When W5Te2Se2S6 (P-6) is calculated with HSE06+D3, the calculated minimum direct energy gap is 1.05 eV, the calculated Eg (with SOC) is 0.84 eV, the mass per unit volume is 8.86 g/cm3 and the energy relative to the most stable decomposition products is 29 meV/atom.